Calculated properties

- rutile TiO2 with 1 P for Ti and 1 N for O in 16 formula units, lowest arrangement found, stress-free, space group Cm: r2SCAN+rVV10 (remark: not checked against measurements; the rutile cell is partly reconstructed; the rutile cell can't hold a distortion that may lower it) normalised weight w_O at the valence band edge 0.83, normalised weight w_N at the valence band edge 0.12, normalised weight w_Ti at the valence band edge 0.05, normalized projection of the CBM onto Ti atoms 0.94, normalized projection of the CBM onto O atoms 0.06
- one H2 molecule on free-standing graphene with a divacancy whose 4 rim atoms each carry one H: rev-vdW-DF2 on r2SCAN+rVV10 geometries (remark: r2SCAN+rVV10 missed its lab check on the few such cases measured; one such state, which may not be the lowest) dissociative chemisorption energy with respect to the gas-phase reference 0.256 eV
- bare (10-10) face of AlN, C atom (in C5H2F5O2; bonded to H and 2 C, and to N of the surface) of reacted hexafluoroacetylacetone (enol) (split into C5H2F5O2 (on Al and N) and F (on Al)), surface concentration Γ = 1.08 nm⁻²: PBEsol ΔSCF on r2SCAN+rVV10 geometries (remark: not checked against measurements; other products may be lower) C 1s core-level shift relative to C bonded to H and 2 C in gas-phase Hhfac -0.18 eV
- free-standing SnO2 in the rutile structure (P42/mnm, (001) slab, thickness = 10 cation layers), after adsorption of 1 HF per 23 Å² on each of the two surfaces: r2SCAN on r2SCAN+rVV10 geometries (remark: not checked against measurements) specific surface energy (mean of both faces, relative to the crystal and free HF at 0 K) 0.56 J/m2, energy relative to bulk rutile (P42/mnm) and isolated HF at 0 K 156.6 meV per cation, integral adsorption energy per HF, starting from the uncovered film (negative for exothermic uptake) -2.225 eV